Computed values

crystal  system  functional  remark  squared thickness-mode coupling factor k_t² [%]
AlN (wurtzite), Gd content 8.33% of cation sites  (0001) film, equibiaxial strain +1%, one SQS realization, cell contents Al₄₄Gd₄N₄₈  r2SCAN  the same calculation in r2SCAN+rVV10 missed its lab check  9.6
Al₀.₆₇Sc₀.₃₃N (wurtzite), Y content 2.08% of cation sites  fully relaxed, single Al₃₁Sc₁₆YN₄₈ SQS  r2SCAN+rVV10  this method missed its lab check  21.6
wurtzite ZnO with Sr on 8.33% of the cation sites  stress-free, one quasi-random Zn44Sr4O48 cell  HSE06  not checked against measurements  8.6
Al₀.₆₇Sc₀.₃₃N (wurtzite), La content 8.33% of cation sites  (0001) film, equibiaxial strain -2%, one SQS realization, cell contents Al₂₈Sc₁₆La₄N₄₈  r2SCAN+rVV10  this method missed its lab check  11.0
wurtzite Al₀.₇₅Sc₀.₂₅N in which Be replaces 18.8% of the cations and 6.25% of the N sites are left vacant for charge compensation  fully relaxed, single Al₂₇Sc₁₂Be₉N₄₅ SQS  PBEsol  the same calculation in r2SCAN+rVV10 missed its lab check  25.7
AlN (wurtzite), Y content 4.17% of cation sites  fully relaxed, single Al₄₆Y₂N₄₈ SQS  LDA  the same calculation in r2SCAN+rVV10 missed its lab check  9.0
wurtzite AlN with In on 8.33% of the cation sites, with the dopants filling adjacent basal planes in turn  stress-free, Al44In4N48 cell  LDA  the same calculation in r2SCAN+rVV10 missed its lab check  7.0
wurtzite-type AlN with zinc substituted on 25% and tin on 25% of the cation sites  fully relaxed, single Al₂₄Zn₁₂Sn₁₂N₄₈ SQS  PBEsol  the same calculation in r2SCAN+rVV10 missed its lab check; the gap is narrow, which makes responses unsure  5.0